DFT results

When Ru(cyclo[CCHCHCHCHCH])(chd) adsorbed on Ru(10-15) (chd: 1,3-cyclohexadiene) is calculated with rev-vdW-DF2, the Bader charge on the adsorbate (net) is -0.64 e, the work function shift on adsorption at 1 adsorbate per 1.69 nm² is -0.87 eV and the upper end of the adsorbate's harmonic vibrational spectrum is 3058 cm⁻¹.
When CN adsorbed on the Si/Ti-terminated Ti₅Si₃(0001) surface is calculated with rev-vdW-DF2 (remark: the program warned about an electronic state), the Bader charge on the adsorbate (net) is -1.97 e, the work function shift on adsorption at 1 adsorbate per 1.44 nm² is 0.07 eV and the upper end of the adsorbate's harmonic vibrational spectrum is 1295 cm⁻¹.